Within DD-r2SCAN, the V_Te defect in zincblende CdTe (net spin 1 μB at charge +1 and 0 μB at charge 0) (remark: one charge is never the lowest (negative U)) is found to have a transition level above valence band (+1/0) of 0.72 eV and a transition level below conduction band (+1/0) of 1.08 eV.
Within HSE06 on r2SCAN geometries, an In atom (bonded to 6 O; 2.68 Å from the defect) at interstitial H (charge +1; as a hydroxyl; nearest metals In at 2.5 Å, In at 2.6 Å, In at 2.7 Å, Ga at 2.7 Å and Zn at 3.0 Å) in amorphous In-Ga-Zn-O (In:Ga:Zn = 5:1:6) (remark: such values missed their lab check, which had only other elements; a learned potential made the glass; the sign means little, as η is near 1) is found to have a quadrupole coupling C_Q of ¹¹⁵In of -145 MHz.